DFT results

Q: What does PBE+D3(BJ) give for a sheet of Ti2Sn2S7Se (Cm) (2 layers)?
A: The cleavage energy is 0.42 J/m².

Q: What does PBE give for a neutral Li vacancy defect in LiRuGa4 (P4/mmm, #123) (periodic cell with 24 atoms)?
A: The electronic density of states near the Fermi level (within about 0.4 eV) is 0.396 states/eV per atom.